1. ordered K0.125Na0.875AlSiO4 (P1): DFT (r2SCAN) density 2.65 g/cm³, energy above competing phases 1 meV/atom, cohesive energy 5.94 eV/atom
2. ThCr2Si2-type BaCo2As2: DFT (r2SCAN) volume 19.8 Å³/atom
3. AuScO2 (P63/mmc): DFT (r2SCAN) density 8.24 g/cm³, energy above competing phases 17 meV/atom, cohesive energy 5.71 eV/atom
4. Ca5 O12 V3 (Pnma), (001)-oriented surface: DFT (r2SCAN) work function 3.24 eV
5. Cu2Ga2Te3S (C2): HSE06+D3 volume 24.0 Å³/atom
6. Ni(N2H5)2(SO4)2 (P-1): derived from the RPA on the spins' coupling (on r²SCAN+U's orbitals) (remark: too small to rank the orders) lead of the best antiparallel order over parallel spins by the RPA 1.1 meV per magnetic atom
7. Ba1 In2 S2 Te2 (Cccm): G0W0 from r²SCAN (with r²SCAN's spin-orbit coupling added) calculated least direct gap by G0W0 with spin-orbit coupling 3.15 eV, calculated excess of the least direct gap over the band gap by G0W0 with spin-orbit coupling 0.21 eV
8. F6 Ir1 Na1 (R-3): DFT (r2SCAN) bulk modulus 12 GPa
9. Ag6CdF12 (R-3), (10-11) surface: DFT (r2SCAN) surface energy 0.34 J/m2
10. dinickel silicide (Ni2Si) (Pnma): DFT (r2SCAN) magnetic moment 0.00 μB/atom
11. Fe2 Ge3 Mn1 (Cmmm): DFT (r2SCAN) bulk modulus 108 GPa
12. Mo1 Ti3 V1 (R3m): DFT (r2SCAN) bulk modulus 130 GPa
13. CuAlSeS (Cc): DFT (r2SCAN) density 4.20 g/cm³, cohesive energy 4.10 eV/atom
14. HfGa2-type TiAl2, (001)-oriented surface: DFT (r2SCAN) work function 4.32 eV
15. Hf2Fe7 (C2/m): DFT (r2SCAN) density 10.07 g/cm³, energy above competing phases 32 meV/atom, cohesive energy 5.18 eV/atom, states at Fermi level 0.54 per eV per atom
16. Fe1 Pd6 Ta1 (P4/mmm), (110)-oriented surface: DFT (r2SCAN) surface energy 2.08 J/m2